DFT results

Calculations on a tantalum atom occupying a zirconium lattice site (TaZr) in Zr2CuAl5 in Pbam, No. 55 (1 in every 8 substituted) with r2SCAN+SOC yield a substitution energy of 1.07 eV.

Calculations on a phosphorus atom occupying a sulfur lattice site (PS) in stannite Ag2CdSnS4 (1 in every 16 substituted) with r2SCAN+D3(BJ) yield a substitution energy of 1.71 eV.

With DFT-LDA, we obtain for an indium atom occupying a silicon lattice site (InSi) (site 2 of 4) in HfTi4Mo3Si8 in Pmm2, No. 25 (1 in every 16 substituted) (remark: doubtful: it includes the strain energy of another functional's geometry) a substitution energy of 1.27 eV.

With optB88-vdW, we obtain for a fluorine atom occupying a sulfur lattice site (FS) (4-fold site) in Mo3S4 in R-3, No. 148 (1 in every 16 substituted) (remark: doubtful: it includes the strain energy of another functional's geometry) a substitution energy of -0.92 eV.